crystal & space group & theory & calculated energy band gap [eV] \\
\hline
trigonal Ni$_7$RhO$_{16}$ & P$\bar{3}$m1 & r2SCAN+U+rVV10 & 0.0 \\